Ti2Ni2GeSi3 (Pm), +1% biaxial strain in the (001) plane by GGA-PBE -> maximum distance from Ti to its first-shell neighbors 3.088 angstrom, relative change in the (001) interplanar spacing -0.875 %
RuPdSi4 (R-3m, rhombohedral), +1% biaxial strain in the (0001) plane by GGA-PBE -> relative change in the (0001) interplanar spacing -1.424 %